hexagonal CsTaS3 [#186] was studied in r2SCAN+rVV10, where its conduction-band effective mass parallel to the ab plane equals 1.8 m₀ and its electron effective mass along c equals 1.4 m₀.

triclinic Li2HgGa2Cl6 [#2] was studied in r2SCAN+rVV10, where its conduction-band effective mass at 12° from [1−1−1] equals 0.43 m₀, its effective electron mass at 21° to the a direction equals 2.5 m₀ and its electron effective mass at 20° from the normal to the ac plane equals 6.1 m₀.

Within r2SCAN+U, triclinic Ni6O7 [#2] is found to have an electron effective mass at 5° from the normal to the ac plane of 1.0 m₀ and an effective electron mass at 5° to the a direction of 4.0 m₀.

Within r2SCAN meta-GGA, CsHgF4 [C2/c] is found to have an electron effective mass along b of 30 m₀.

Within r2SCAN+rVV10, triclinic Li2Mg[B6O7(OH)6]2·2H2O [#2] is found to have a conduction-band effective mass at 10° from [01−1] of 0.53 m₀, an effective electron mass at 11° to the a* axis of 0.63 m₀ and a conduction-band effective mass at 3° from [011] of 0.65 m₀.

KNaOsCl6 [P312] was studied in r2SCAN+rVV10, where its conduction-band effective mass parallel to the ab plane equals 11 m₀ and its electron effective mass along c equals 45 m₀.

Within r2SCAN+rVV10, Cs3La2DyS6 [C2/m] is found to have an electron effective mass along b of 0.53 m₀, an effective electron mass at 8° to the a* axis of 0.54 m₀ and an effective mass of electrons at an angle of 8° to the crystallographic c axis of 0.60 m₀.

Within r2SCAN+rVV10, rhombohedral Li2AgScBr6 [#146] is found to have a conduction-band effective mass parallel to the ab plane of 2.2 m₀ and an electron effective mass along c of 2.7 m₀.

rhombohedral Ca3VI8 [#166] was studied in r2SCAN+U+rVV10, where its conduction-band effective mass parallel to the ab plane equals 2.2 m₀ and its electron effective mass along c equals 2.6 m₀.

rhombohedral FrTcF6 [#166] was studied in r2SCAN meta-GGA, where its conduction-band effective mass parallel to the ab plane equals 13 m₀ and its electron effective mass along c equals 15 m₀.

monoclinic Li3Co3MnO8 [#12] was studied in r2SCAN+U, where its electron effective mass along [100] equals 1.7 m₀, its electron effective mass along b equals 3.4 m₀ and its out-of-plane (⊥ ab) electron effective mass m* equals 7.6 m₀.

Within r2SCAN meta-GGA, tetragonal Ba3Y2O5Br2 [#139] is found to have a conduction-band effective mass parallel to the ab plane of 0.51 m₀ and an electron effective mass along c of 1.2 m₀.